At the HSE level, K2CaH3F (#71) (under biaxial strain of +1% in the (001) plane) shows a volume of 20 Å³ per atom.

At the HSE level, ordered In0.5Ga0.25Al0.25Sb0.75As0.25 (#1) shows a density of 5.266 g/cm³, a mean distance to the nearest neighbour of 2.599 Å, a lattice constant a of 6.240 Å, a lattice constant b of 6.242 Å, a lattice constant c of 7.598 Å and a mean distance from In to its 4 nearest neighbours of 2.781 Å.

According to PET-OMAD-S (machine-learned potential), Ta3VNb2Ru2 intermetallic (#69) has a formation energy of -0.2 eV per atom.

At the LDA level, Bi2ScAlO6 (R3) (+0.75% biaxial strain in the (0001) plane) shows an energy relative to the unstrained cell of 1.307 meV/atom and a mean in-plane stress, positive in tension of 2.642 GPa.

According to vdW-DF-C09, MgTaIr2 intermetallic (#47) has a volume of 15 Å³ per atom.

At the HSE level, Cd7S5Te2 (#160) shows a theoretical smallest direct gap of 0.662 eV and a hole mass (harmonic mean over directions) of 0.324 m_e.

According to GGA-PBEsol, GaBP2 (#156) (under biaxial strain of +3% in the (0001) plane) has a volume of 16 Å³ per atom.

At the r²SCAN level, the barium magnesium telluride BaMgTe2 (#62) shows a hole mass (harmonic mean over directions) of 0.537 m_e and a highest zone-centre vibration of the computed cell of 284.4 cm⁻¹.

At the RS-DDH level, ordered Cd0.5Hg0.5S (#122) (under biaxial strain of +1.5% in the (100) plane) shows a theoretical smallest direct gap of 1.067 eV.

According to r2SCAN+SOC, YHfIr2 intermetallic (#123) has a volume of 19 Å³ per atom.

According to r²SCAN, CsNaLi2Te2 (P4mm) has a formation energy of -1.2 eV per atom.

At the HSE level, Sn3PtO8 (Immm) (remark: doubtful: it includes the strain energy of another functional's geometry) shows an energy of mixing from PtO2 and SnO2 in the Pnnm structure of 5.391 meV/atom.

At the r²SCAN level, ordered Mg0.5Zn0.5SiAs2 (#82) shows a theoretical band gap of 1.5 eV.

At the r²SCAN level, LaMnSbO6 (#149) ((10-10) in-plane biaxial strain of -3%, no out-of-plane cell relaxation) shows a lowest optical phonon at the zone centre (negative if imaginary) of 110.9 cm⁻¹.

At the r²SCAN level, the strontium hafnium fluoride SrHfF6 (#225) (initial space group: Fm-3m) shows a formation energy of -4.1 eV per atom.

At the GGA-PBEsol level, Hf2CrMn2Fe intermetallic (#12) shows a volume of 14 Å³ per atom.